Task: estimate the r2SCAN result for La$_4$Cu$_2$Sn$_5$ (space group C2/m).
Answer: Fermi-level DOS including spin-orbit effects 0.36 per eV per atom

Q: What does r2SCAN give for Sr5AuP (space group P21/m)?
A: The Fermi-level DOS including spin-orbit effects is 0.47 per eV per atom.

Task: estimate the r2SCAN result for V$_2$MnIr (space group F$\bar{4}$3m).
Answer: Fermi-level DOS including spin-orbit effects 0.09 per eV per atom and cohesive energy with SOC 5.22 eV/atom

Q: What does r2SCAN give for Pd$_2$AgSn$_2$ (space group P$\bar{3}$m1)?
A: The Fermi-level DOS including spin-orbit effects is 0.29 per eV per atom.

Task: estimate the r2SCAN result for ScCuAuAl (space group F$\bar{4}$3m).
Answer: Fermi-level DOS including spin-orbit effects 0.40 per eV per atom

Q: What does r2SCAN give for PdPt$_2$Ag (space group P4/mmm)?
A: The Fermi-level DOS including spin-orbit effects is 1.02 per eV per atom.

Q: What does r2SCAN give for TaNiPd (space group Cmcm)?
A: The Fermi-level DOS including spin-orbit effects is 0.61 per eV per atom.

Task: estimate the r2SCAN+rVV10 result for CsInPuSe$_3$ (space group P2$_1$/m).
Answer: Fermi-level DOS including spin-orbit effects 0.38 per eV per atom

Q: What does r2SCAN give for Ti2AuIn (space group Pmmn)?
A: The Fermi-level DOS including spin-orbit effects is 0.46 per eV per atom.

Q: What does r2SCAN give for Chevrel phase NpMo6Se8 (space group R-3)?
A: The Fermi-level DOS including spin-orbit effects is 0.51 per eV per atom.

Q: What does r2SCAN give for Au$_5$Zn$_5$Ga$_2$ (space group P$\bar{1}$)?
A: The Fermi-level DOS including spin-orbit effects is 0.28 per eV per atom.

Task: estimate the r2SCAN result for SrPdSbO6 (space group P312).
Answer: Fermi-level DOS including spin-orbit effects 0.58 per eV per atom

Task: estimate the r2SCAN result for Y$_5$Ir$_2$In$_4$ (space group Pbam).
Answer: Fermi-level DOS including spin-orbit effects 0.54 per eV per atom

Task: estimate the r2SCAN result for Y$_2$Cu$_2$Sn (space group Immm).
Answer: Fermi-level DOS including spin-orbit effects 0.65 per eV per atom

Q: What does r2SCAN+rVV10 give for BiSb$_2$ (space group P$\bar{3}$m1)?
A: The Fermi-level DOS including spin-orbit effects is 0.10 per eV per atom.

Task: estimate the r2SCAN result for Mg$_5$Pt (space group Pmma).
Answer: Fermi-level DOS including spin-orbit effects 0.45 per eV per atom and cohesive energy with SOC 2.61 eV/atom

Q: What does r2SCAN give for Sr$_2$Pt$_4$Sn$_3$Sb (space group P$\bar{4}$m2)?
A: The Fermi-level DOS including spin-orbit effects is 0.46 per eV per atom.

Q: What does r2SCAN give for Ca$_2$Ir$_3$Ga$_5$ (space group Ibam)?
A: The Fermi-level DOS including spin-orbit effects is 0.46 per eV per atom.

Task: estimate the r2SCAN result for HfRh4Al3 (space group R-3m).
Answer: Fermi-level DOS including spin-orbit effects 0.48 per eV per atom and cohesive energy with SOC 5.82 eV/atom

Task: estimate the r2SCAN result for Sr$_2$CdPtO$_6$ (space group P2$_1$/c).
Answer: Fermi-level DOS including spin-orbit effects 0.22 per eV per atom

Q: What does r2SCAN give for Nb$_6$W$_5$Mn (space group Immm)?
A: The Fermi-level DOS including spin-orbit effects is 0.58 per eV per atom and the cohesive energy with SOC is 6.60 eV/atom.

Task: estimate the r2SCAN result for La$_3$IrC$_4$ (space group C2/m).
Answer: Fermi-level DOS including spin-orbit effects 0.20 per eV per atom and cohesive energy with SOC 6.48 eV/atom

Task: estimate the r2SCAN result for Ca$_2$Mg$_3$Pt$_2$ (space group C2/m).
Answer: Fermi-level DOS including spin-orbit effects 0.49 per eV per atom and cohesive energy with SOC 3.51 eV/atom

Task: estimate the r2SCAN result for ordered Hf$_{0.75}$Zr$_{0.25}$Ru (space group Pmmm).
Answer: Fermi-level DOS including spin-orbit effects 0.18 per eV per atom and cohesive energy with SOC 6.84 eV/atom

Task: estimate the r2SCAN result for Nb$_5$ZnSn$_3$ (space group P6$_3$/mcm).
Answer: Fermi-level DOS including spin-orbit effects 0.61 per eV per atom

Q: What does r2SCAN give for TiIrZn$_3$ (space group P2$_1$/m)?
A: The Fermi-level DOS including spin-orbit effects is 0.34 per eV per atom and the cohesive energy with SOC is 3.45 eV/atom.

Task: estimate the r2SCAN result for Ba$_3$Ag$_3$Sn$_8$ (space group C2/m).
Answer: Fermi-level DOS including spin-orbit effects 0.31 per eV per atom

Task: estimate the r2SCAN result for LaAu$_2$Ga$_2$Sn (space group P$\bar{3}$m1).
Answer: Fermi-level DOS including spin-orbit effects 0.40 per eV per atom

Q: What does r2SCAN+rVV10 give for ordered SnTe$_{0.2}$S$_{0.8}$ (space group C2/m)?
A: The Fermi-level DOS including spin-orbit effects is 0.002 per eV per atom.

Task: estimate the r2SCAN result for ordered W$_{0.5}$Mo$_{0.5}$Cr$_7$ (space group P4/mmm).
Answer: Fermi-level DOS including spin-orbit effects 0.14 per eV per atom

Q: What does r2SCAN give for Rh$_6$Ga$_5$Sn (space group Cmmm)?
A: The Fermi-level DOS including spin-orbit effects is 0.31 per eV per atom.

Q: What does r2SCAN give for RhIr$_2$Pt (space group Pmm2)?
A: The Fermi-level DOS including spin-orbit effects is 1.02 per eV per atom and the cohesive energy with SOC is 5.80 eV/atom.